low-density amorphous InGaZnO4 (5.53 g/cm³), O atom (bonded to 2 In, 1 Ga and 1 Zn; 3.57 Å from the defect) at an O vacancy holding one H (charge -1; as H on metal; the missing O was bonded to 3 In and 1 Ga; nearest metals Zn at 1.4 Å, In at 1.8 Å, In at 2.3 Å, Ga at 3.0 Å and Ga at 3.5 Å) by LAK on r2SCAN geometries (remark: such values missed their lab check; a learned potential made the glass; metals trap two of the electrons, and in HSE06 such forms are almost never as stable as charge +1; includes a lasting rearrangement of the glass) → oxygen-17 quadrupolar coupling C_Q -1.66 MHz